HfNbO4 [Cmmm] by r²SCAN => ΔHf -3.2 eV atom⁻¹
rhombohedral LaMg8Sb6 [#148] by r²SCAN+rVV10 => ΔHf -0.6 eV atom⁻¹
Y8PdGa2 [C2/m] by r²SCAN => ΔHf -0.4 eV atom⁻¹
triclinic C13H19ClINO [#2] by r²SCAN+rVV10 => ΔHf -0.2 eV atom⁻¹